Simulation summary

Formula & Symmetry & Case & Theory & Magnetization M [μ_B/atom] \\
\hline
Co$_2$CuAg$_3$Al$_4$ & No. 38 & - & PBEsol & 0.33 \\
Fe$_4$Al$_3$ (001) & No. 139 & 9.8-Å-thick slab & HSE06 & 1.48 \\
Fe$_4$ZnGa (110) & No. 12 & 14.0-Å-thick slab & PBEsol & 1.54 \\
Ti$_3$Ga & - & (111) slab, approx. thickness 9 Å, Al instead of the outermost Ga & r2SCAN & 0.38 \\